Calculated properties

C15 LaNi2, biaxial ε_∥ = +1.5%, (111) plane by GGA-PBE → theoretical bandgap energy 0.00 eV; vs lab value: unstrained LaNi2 (phase not stated): band gap 0 eV (a metal, no gap)
Heusler FeCo2In (Fm-3m), -2% uniaxial strain along [111] by GGA-PBE → average v_F 5.683 10⁵ m/s, maximum local spin moment 2.854 Bohr magnetons
Nb3Mo (Fm-3m) by GGA-PBE → V/N 17.4 Å^3/atom
InSbOF5 (C2/m), +6.75% shear strain between [001] and [010] by PW91 → theoretical bandgap energy 0.59 eV
Ga4AlP2Bi3 (R3m) by PET-OMat-S (machine-learned potential) → V/N 28.3 Å^3/atom
PbBi (P4/mmm), -1% biaxial strain in the (110) plane by SCAN → electronic density of states near the Fermi level (within about 0.2 eV) 0.503 states/eV per atom, average v_F 11.29 10⁵ m/s
Mo4GaSe4S4 (Cm), uniaxial strain ∥ [001]: -2.25% by GGA-PBE → net spin moment 0.07 Bohr magnetons per atom
Cr5VC4 (P-3m1) by PET-OMat-S (machine-learned potential) → frequency of the lowest Γ-point optical mode (negative values denote imaginary frequencies) -90.80 1/cm